Simulation summary

With DD-PBE0 on HSE06 geometries, we obtain for the N_O–N_O complex in cubic Y₂O₃ in Ia3̄ (spin-1/2 center with charge -1 and roughly C2 symmetry) (remark: this charge is never the stable one) a net spin on all the N atoms of 0.95 electrons, a net spin on all the O atoms of 0.03 electrons and a net spin on all the Y atoms of 0.02 electrons.